Simulation summary

- Rb2In2PbSn (P4mm), +3.6% [001]/[110] shear strain: r2SCAN (remark: doubtful) N(E) within ~0.2 eV of E_F 0.177 states/eV per atom
- Y3Pt2Ga (P4/mmm): mBEEF N(E) within ~0.2 eV of E_F 0.569 states/eV per atom
- K2NbRuO6 (Fm-3m): HSE06 (remark: doubtful: a missing or small moment may come from starting with too little spin, or none) N(E) within ~0.2 eV of E_F 0.452 states/eV per atom
- VRh3 (P6_3/mmc): WC N(E) within ~0.2 eV of E_F 0.623 states/eV per atom
- ZrNbW2N4 (Pmm2): LDA N(E) within ~0.2 eV of E_F 0.301 states/eV per atom
- SrAgIn2Ge (I4mm): WC N(E) within ~0.2 eV of E_F 0.246 states/eV per atom
- TiNbGaAl (Pmmm), under biaxial strain of -2% in the (100) plane: vdW-DF3-opt2 N(E) within ~0.2 eV of E_F 0.566 states/eV per atom, mean carrier speed at the Fermi energy 4.727 10⁵ m/s, strain-induced change in total energy 4.443 meV/atom, direction-averaged in-plane stress σ_ip (positive for tension) -2.347 GPa
- Ca3Hg2Ga (P4/mmm): mBEEF N(E) within ~0.2 eV of E_F 0.467 states/eV per atom